r2SCAN meta-GGA run on TiNi2Cu (P4/mmm) finished: ΔE_f = -0.3 eV per atom
r2SCAN meta-GGA run on CdPo (F-43m), (110) surface, 11.8 Å film finished: surface energy per unit area = 0.2 J m-2
HSE06 hybrid DFT run on La2FeCoO6(11-20) surface (R-3), slab thickness = 8.2 Å finished: nearest-neighbor distance averaged over all atoms = 1.987 Å, geometric slab thickness excluding atomic radii = 7.464 Å, minimum interatomic distance = 1.815 Å
r2SCAN meta-GGA run on Y3PtPd2Sn3 (P31m) finished: lattice parameter a = 7.500 Å, lattice constant c = 4.012 Å
GGA-PBEsol run on ZrRhAu (I4mm) finished: elastic constant C44 = 66.52 GPa
MACE-MPA-0 (machine-learned potential) run on KTlO2 (R-3m), O-site S, 1/26 substitution finished: substitution energy = 1.8 eV
HSE06 hybrid DFT run on Fe2Pd2Ni5 (C2/m) finished: atomic volume = 13 A^3/atom
GGA-PBEsol run on MgSc14Hf (P4/mmm), neutral Sc vacancy (site 3 of 5), 32-atom cell, from the pure elements finished: defect formation energy = 1.7 eV